## ZnIn2Se4 [I-4], +2.25% biaxial strain in the (001) plane
PBEsol results
lowest ω_opt(Γ) (< 0 if imaginary): 65.72 cm^-1

## ThRh2 [P63/mmc], at 3 GPa
PET-OMat-S (machine-learned potential) results
lowest ω_opt(Γ) (< 0 if imaginary): 67.90 cm^-1

## ilmenite-type CdSnO₃
PBEsol results
lowest ω_opt(Γ) (< 0 if imaginary): 104.2 cm^-1

## Ca₂SbF [P4/mmm]
SevenNet-0 (machine-learned potential) results
lowest ω_opt(Γ) (< 0 if imaginary): 87.39 cm^-1

## FeCoAl₂ [Pmc2₁]
SevenNet-0 (machine-learned potential) results
lowest ω_opt(Γ) (< 0 if imaginary): 75.43 cm^-1

## ZrWSi₂ [P6̄m2]
PBE results
lowest ω_opt(Γ) (< 0 if imaginary): 141.9 cm^-1

## InScSTe₂, two-dimensional crystal, biaxial strain ε_∥ = -1%
LDA results
lowest ω_opt(Γ) (< 0 if imaginary): 27.65 cm^-1

## Au₃CuI₄ [R3̄m]
PET-OMat-S (machine-learned potential) results
lowest ω_opt(Γ) (< 0 if imaginary): -41.67 cm^-1